Calculated properties

| Compound | System | Functional | Remark | Infrared intensity (per cell, field normal to the surface) [km/mol] |
|---|---|---|---|---|
| hydroxylated alpha-Al2O3 (1-102) carrying 4.1 × 10¹⁴ terminal and 4.1 × 10¹⁴ bridging OH per cm² | band of the O-H stretch of hydrogen-bonded OH bonded to three Al (the 2nd highest in wavenumber of 3 such; one mode per cell) at the reacting site after the step O-H* + SiMe3(NMe2) → O-SiMe3* + HNMe2, cell area 1.2 nm² | rev-vdW-DF2 | not checked against measurements; the product may have lower forms | 75 |
| OH-terminated amorphous HfO2 (6.7 OH nm⁻²) | band of the antisymmetric Hf-O stretch of O bonded to two Hf (mixed with the bend of OH bonded to two Hf; one mode per cell) at the reacting site after the step O-H* + HfCl4 → O-HfCl3* + HCl, cell area 1.2 nm² | rev-vdW-DF2 | not checked against measurements; one small patch, and a learned potential made the glass; the product may have lower forms | 57 |
| bare Cu(111) | band of the symmetric Cu-O stretch of O bonded to three Cu (one mode per cell) at the reacting site after the step MoO2Cl2 → MoOCl2* + O*, 0.9 nm² cell | r2SCAN+rVV10 | not checked against measurements; the product may have lower forms | 2.5 |
| clean Si(001)-2×1, with its top two layers of Ge | band of the rock of AsH2 bonded to Ge (one mode per cell) at the reacting site after the step AsH3(g) → AsH2* + H* (at the two atoms of one dimer (bare Ge and bare Ge)), cell area 2.4 nm² | rev-vdW-DF2 | not checked against measurements; the product may have lower forms | 1.8 |
| β-Si3N4(0001) with 6.0 NH2 and 6.0 NH per nm² | band of the symmetric N-H stretch of hydrogen-bonded NH2 bonded to Hf and Si (one mode per cell) at the reacting site after the step N-H* + HfCl4 → N-HfCl3* + HCl, 1.5 nm² cell | r2SCAN+rVV10 | not checked against measurements; the product may have lower forms | 13 |
| alpha-cristobalite SiO2 (101) surface carrying 4.9 × 10¹⁴ single silanols/cm² | band of the bend of OH bonded to Si (one mode per cell) at the reacting site after the step O-SiMe3* + InMe3 → O-InMe2* + SiMe4 (earlier: SiMe3(NMe2) binds at O-H and loses NMe2 as HNMe2), cell area 1.6 nm² | PBEsol | not checked against measurements; another conformer than in r2SCAN+rVV10; the product may have lower forms | 40 |
| uncovered (110) face of molybdenum | band of the umbrella of CH3 bonded to Si (one mode per cell) at the reacting site before the step Cl* + SiMe3* → SiMe3Cl (earlier: SiMe3Cl dissociates at its bond to Cl), cell area 1.1 nm² | r2SCAN+rVV10 | not checked against measurements | 1.9 |
| otherwise clean Si0.25Ge0.75(001)-2×1 | band of the bend of SiH bonded to three Ge (2 modes per cell) at the reacting site before the step H* + H* → H2(g) (at neighbouring atoms of two dimers in one row (Si-H and Si-H)), cell area 2.5 nm² | r2SCAN+rVV10 | not checked against measurements | 0.1 |